{"formula": "rearranged RuH2F⁺ → RuHF⁺ + H (gas phase)", "xc": "ωB97M-V//ωB97X-D3(BJ)", "remark": "not checked against measurements", "dissociation energy at 0 K [eV]": 2.99}
{"formula": "gas-phase dissociation HCOOMe⁺ → CH3OCO + H⁺", "case": "parent molecule: methyl formate", "xc": "ωB97M-V//ωB97X-D3(BJ)", "remark": "not checked against measurements", "dissociation energy at 0 K [eV]": 7.02}
{"formula": "fragmentation of gaseous CH2F2⁺ to CHF2⁺ and a neutral H atom", "xc": "ωB97M-V//ωB97X-D3(BJ)", "remark": "not checked against measurements", "dissociation energy at 0 K [eV]": 0.49}
{"formula": "gas-phase release of a singly charged iodine cation from RuI4⁺ to form RuI3", "xc": "ωB97M-V//ωB97X-D3(BJ)", "remark": "not checked against measurements; includes a large, rough spin-orbit shift", "dissociation energy at 0 K [eV]": 3.22}
{"formula": "gas-phase dissociation Hf(MeCp)Me(OMe)⁻ → Hf(MeCp)Me + OCH3⁻", "xc": "ωB97M-V//ωB97X-D3(BJ)", "remark": "not checked against measurements; spin-contaminated; more diffuse functions might bind the anion more", "dissociation energy at 0 K [eV]": 3.81}
{"formula": "gas-phase release of a singly charged oxygen cation from WO2(NH2)⁺ to form WO(NH2)", "xc": "ωB97M-V//ωB97X-D3(BJ)", "remark": "not checked against measurements", "dissociation energy at 0 K [eV]": 12.42}
{"formula": "gas-phase reaction RuH2⁻ → RuH⁻ + H", "xc": "ωB97M-V//ωB97X-D3(BJ)", "remark": "not checked against measurements; spin-contaminated", "dissociation energy at 0 K [eV]": 3.02}
{"formula": "gas-phase dissociation SbH2(iPr)⁻ → SbH(iPr) + H⁻", "xc": "ωB97M-V//ωB97X-D3(BJ)", "remark": "not checked against measurements; the ion is at best metastable", "dissociation energy at 0 K [eV]": 1.35}
{"formula": "the gas-phase dissociation MoCpMe(CO)3⁻ (rearranged) → MoCp(CO)3⁻ + CH3", "xc": "ωB97M-V//ωB97X-D3(BJ)", "remark": "not checked against measurements", "dissociation energy at 0 K [eV]": 0.37}
{"formula": "gas-phase dissociation CF3C≡CH⁺ → CF3CC⁺ (rearranged) + H", "case": "parent molecule: 3,3,3-trifluoropropyne", "xc": "ωB97M-V//ωB97X-D3(BJ)", "remark": "not checked against measurements", "dissociation energy at 0 K [eV]": 4.01}
{"formula": "the gas-phase dissociation Rh(MeCp)(cod)⁻ → Rh(MeCp)⁻ + cod", "case": "cod: 1,5-cyclooctadiene", "xc": "ωB97M-V//ωB97X-D3(BJ)", "remark": "not checked against measurements; the ion is at best metastable", "dissociation energy at 0 K [eV]": 2.65}
{"formula": "gas-phase dissociation InH2(iPr)⁻ → InH2 + iPr⁻", "xc": "ωB97M-V//ωB97X-D3(BJ)", "remark": "not checked against measurements", "dissociation energy at 0 K [eV]": 3.09}